First-principles data

* Rb2Na3ReO6 (C2/m), fluorine substituting for oxygen (F_O), Wyckoff position 4i (0.3, 0, 0.67), at the chemical potential limit that most favours the defect: r²SCAN with HSE06 band edges (remark: further charges may be stable) formation energy with Fermi level in mid gap -0.35 eV
* CuCdGaS3 (Cm): r2SCAN hole polaron mass 0.91 m_e